Computed values

SrSbAs (#35)
functional: r2SCAN+rVV10
daylight transmittance of a 10 nm film: 39 %

modified-fluorite RuO$_{2}$
functional: DFT-r2SCAN
remark: The state that began with all its spins parallel has lost its moments, and lies 5.9 meV per spin above this order in r2SCAN, which is far less than parallel spins do in the model. So its spins don't follow the model, and none of these values can be relied on
antiferromagnetic-to-paramagnetic transition temperature: 139 K
magnetic ordering temperature in the mean-field approximation: 278 K
magnon velocity (minimum): 52 km s⁻¹